Compound, Symmetry, System, Theory, Azimuthally averaged tensile surface stress [N/m]
GaSr2AsSe5, "Cmc21, No. 36", "(100)-oriented surface, outermost layer GaSr2AsSe5, subsurface GaSr2AsSe5", r²SCAN+rVV10, 0.0
Ti8GeSi7, "P-1, No. 2", "(1-11)-oriented surface, outermost layer GeSi3, subsurface 4 Ti", DFT (r2SCAN), 2.2
Ti3PtGa2, P4/mmm, "(100) surface, ending in half a plane of PtGa2 over 3 Ti", DFT (r2SCAN), 2.1
Zr2WSi2, P4/mbm, "(100) surface, ending in Zr over Si", DFT (r2SCAN), 4.7
rhombohedral BiBaO3, -, "(11-20)-oriented surface, outermost layer O, subsurface O and O", DFT (r2SCAN), 0.0
TaCaO2N, "Pmc21, No. 26", "(110)-oriented surface, outermost layer O (out of Ca2ON), subsurface Ta, ON, Ca2N (out of Ca2ON) and O", DFT (r2SCAN), -0.4
rock-salt InSe, "Fm-3m, No. 225", "(111)-oriented surface, outermost layer a half layer of In, subsurface Se", DFT (r2SCAN), 1.2
ZnAg2Ca3, "P4/mmm, No. 123", "(103)-oriented surface, outermost layer ZnAg2Ca3, subsurface ZnAg2Ca3", DFT (r2SCAN), 0.2
VNbO5, "P4/nmm, No. 129", "(101)-oriented surface, outermost layer O, subsurface O and O", DFT (r2SCAN), 1.2
CaAs2, "P21/m, No. 11", "(001)-oriented surface, outermost layer As, subsurface Ca", DFT (r2SCAN), -2.8
L12 AlCu3, -, "(110)-oriented surface, outermost layer a half layer of CuAl, subsurface 2 Cu", DFT (r2SCAN), 1.8
ScSe5, Cmcm, "(021) surface, ending in Se over Se, Sc, Se and Se", r²SCAN+rVV10, -0.7
BaGeSiS4, P21/m, "(001) surface, ending in 2 S over BaGeSi", r²SCAN+rVV10, 0.3
Ga6PdLa, "P4/mmm, No. 123", "(001)-oriented surface, outermost layer a half layer of La, subsurface Ga", DFT (r2SCAN), 2.4
Fe2Y5Te2, "Cmcm, No. 63", "(010)-oriented surface, outermost layer 2 Y, subsurface Fe", r²SCAN+rVV10, 0.9
Al2Sr3P4, "C2/c, No. 15", "(110)-oriented surface, outermost layer Sr, subsurface P", DFT (r2SCAN), 0.5